PbCuScS3 (Cmcm) by r2SCAN meta-GGA -> electronic dielectric permittivity ε_el (r2SCAN meta-GGA) 10.22
Ca3PbO4 (Pm-3m) by r2SCAN meta-GGA -> electronic dielectric permittivity ε_el (r2SCAN meta-GGA) 5.75
NaLi2Cu3Te3 (Imm2) by r2SCAN meta-GGA -> electronic dielectric permittivity ε_el (r2SCAN meta-GGA) 9.20
AgPbBr3 (R3c) by r2SCAN meta-GGA -> electronic dielectric permittivity ε_el (r2SCAN meta-GGA) 4.86
SrBeF4 (P21/c) by r2SCAN meta-GGA -> electronic dielectric permittivity ε_el (r2SCAN meta-GGA) 2.07
SmCuO2 (R-3m) by r2SCAN meta-GGA -> electronic dielectric permittivity ε_el (r2SCAN meta-GGA) 4.67
NbOCl3·H2O (P21/m) by r2SCAN meta-GGA -> electronic dielectric permittivity ε_el (r2SCAN meta-GGA) 3.12
LuTeI (Cmcm) by r2SCAN meta-GGA -> electronic dielectric permittivity ε_el (r2SCAN meta-GGA) 5.55
LuCuSnS3 (Cmcm) by r2SCAN meta-GGA -> electronic dielectric permittivity ε_el (r2SCAN meta-GGA) 9.92
delafossite copper scandium oxide (R-3m) by r2SCAN meta-GGA -> electronic dielectric permittivity ε_el (r2SCAN meta-GGA) 5.51
CsSrBiO3 (P3) by r2SCAN meta-GGA -> electronic dielectric permittivity ε_el (r2SCAN meta-GGA) 3.46
KNaAs2H4 (C2) by r2SCAN meta-GGA -> electronic dielectric permittivity ε_el (r2SCAN meta-GGA) 3.71
lithium tetrachlorozincate (Li2ZnCl4) (I-42m) by r2SCAN meta-GGA -> electronic dielectric permittivity ε_el (r2SCAN meta-GGA) 2.61
CsAuO (Cmcm) by r2SCAN meta-GGA -> electronic dielectric permittivity ε_el (r2SCAN meta-GGA) 3.77
SrAgAs (P63/mmc) by r2SCAN meta-GGA -> electronic dielectric permittivity ε_el (r2SCAN meta-GGA) 15.99
barium cyanamide (BaCN2) (R-3m) by r2SCAN meta-GGA -> electronic dielectric permittivity ε_el (r2SCAN meta-GGA) 3.10
K4TeO5 (I4) by r2SCAN meta-GGA -> electronic dielectric permittivity ε_el (r2SCAN meta-GGA) 2.71
SrCaAl4Se8 (P422) by r2SCAN meta-GGA -> electronic dielectric permittivity ε_el (r2SCAN meta-GGA) 5.14
Li2SrHfF8 (I-4) by r2SCAN meta-GGA -> electronic dielectric permittivity ε_el (r2SCAN meta-GGA) 2.22
cotunnite-type thorium disulfide by r2SCAN meta-GGA -> electronic dielectric permittivity ε_el (r2SCAN meta-GGA) 8.49
rhombohedral lanthanum oxyfluoride (R-3m) by r2SCAN meta-GGA -> electronic dielectric permittivity ε_el (r2SCAN meta-GGA) 3.41
magnesium silicide (Mg2Si) (Fm-3m) by r2SCAN meta-GGA -> electronic dielectric permittivity ε_el (r2SCAN meta-GGA) 12.73 [experimental value: electronic permittivity = 13.3]
NbON (Pca21) by r2SCAN meta-GGA -> electronic dielectric permittivity ε_el (r2SCAN meta-GGA) 9.75
AlTh2SiN5 (Ima2) by r2SCAN meta-GGA -> electronic dielectric permittivity ε_el (r2SCAN meta-GGA) 7.23